r2SCAN+rVV10 gives a free-standing (0001) film of 4 cation layers cut from hexagonal (P-3m1) La2O3 (indexed on a 3.9 × 3.9 × 6.1 Å cell, 2×2 cell, with 1 NH3 taken up on each face per 53 Å² cell) (remark: not checked against measurements) an ECN of cation layer 1 from each surface, averaged over the two sides of 5.1 and an ECN of cation layer 2 from each surface, averaged over the two sides of 6.0.